[PBE] PtNi3Si4 [Pmc21], -1% uniaxial strain along [100] (remark: doubtful): energy relative to the unstrained cell = 0.538 meV/atom
[LDA] Ir2Au2Ga3Al3 [#6]: lattice constant a = 5.182 Å, lattice constant b = 4.229 Å, lattice constant c = 7.349 Å, density = 11.02 g/cm³, mean distance to the nearest neighbour = 2.509 Å, β of the conventional cell = 91.60 °
[rVV10] zinc dichloride (ZnCl2) [#166]: bulk modulus = 28 GPa [experiment: ZnCl2 (low-pressure phase): bulk modulus 15.1 GPa]
[PET-OMAD-S (machine-learned potential)] LiAgIn2S4 [I-4], on the lattice of LiAgIn2Se4: elastic constant C44 = 24.15 GPa
[AM05] hafnium germanate (HfGeO4) [#113]: formation energy = -2.55 eV per atom
[PBE] Sm2Fe15Co2 [#8]: formation energy = -0.01 eV per atom
[LDA] IrSi [P213], +1% uniaxial strain along [001] (remark: without LO-TO splitting): highest zone-center phonon frequency = 369 cm⁻¹
[PBE+D3(BJ)] AlScO3 [#156]: formation energy = -3.19 eV per atom
[PBEsol] NbTaC [#160]: density of states within about 0.2 eV of the Fermi level = 0.654 states/eV per atom, mean Fermi velocity = 3.769 10⁵ m/s
[MACE-MPA-0 (machine-learned potential)] IrPdGeSi [Pm]: volume = 15.4 Å³ per atom
[PBEsol] MgIn [#166]: density = 5.068 g/cm³, mean distance to the nearest neighbour = 3.047 Å, lattice constant a = 3.340 Å, lattice constant c = 14.16 Å, mean distance from the Mg site to its 6 nearest neighbours = 3.047 Å
[GW (G₀W₀@PBE)] SnSi3 [#115], +2.25% uniaxial deformation along [110]: calculated smallest direct gap = 0.753 eV
[r2SCAN+rVV10] scandium sesquiselenide (Sc2Se3) [#166]: mean electron effective mass = 0.55 electron masses
[rev-vdW-DF2] h-BN [P63/mmc], -2% biaxial strain in the (0001) plane: energy relative to the unstrained cell = 25.62 meV/atom, mean in-plane stress, positive in tension = -23.77 GPa
[WC] In2AlAs3 [#6]: calculated smallest direct gap = 0.169 eV
[GFN1-xTB (tight binding)] TiMoSe4 [#187], +2% strain along the [0001] axis, no transverse cell relaxation (remark: doubtful: it relaxed to a cell whose proportions differ from the given one's by over 8%): density of states within about 0.2 eV of the Fermi level = 0.253 states/eV per atom, energy relative to the unstrained cell = 1.332 meV/atom, uniaxial stress, positive in tension = 1.308 GPa
[PET-MAD-S 1.6 (machine-learned potential)] Sc5AlN6 [P2/m] (remark: without LO-TO splitting): highest zone-center phonon frequency = 705 cm⁻¹
[rVV10] Cd5Ge3O8 [#8]: volume = 17.3 Å³ per atom
[PBE] Ca2ZnGe3H2 [#6]: lattice constant a = 4.774 Å, lattice constant b = 4.162 Å, lattice constant c = 7.196 Å, density = 4.245 g/cm³, mean distance to the nearest neighbour = 2.074 Å, β of the conventional cell = 90.24 °
[r2SCAN] TiAlAs [Fdd2], +3.6% biaxial strain in the (001) plane, other dimensions held: mean distance to the nearest neighbour = 2.717 Å, shortest distance from Ti to its first shell of neighbours = 2.713 Å, longest distance from Ti to its first shell of neighbours = 2.985 Å
[PBE] K2CdSiSe4 [#82]: volume = 31.2 Å³ per atom
[GW (G₀W₀@PBE)] half-Heusler TaFeSb, -3% uniaxial deformation along [110]: calculated smallest direct gap = 0.987 eV
[r2SCAN+D3(BJ)-ATM] W4Se5Te3 [Pm]: hole mass (harmonic mean over directions) = 1.079 m_e
[PBE] vanadium(II) selenide (VSe) [#194] (remark: not the ground state): net magnetic moment = 1.12 μB per atom